Simulation summary

formula; space group; method; calculated Eg^dir [eV]
SrNiTeO6; P312; evGW0@r2SCAN; 3.558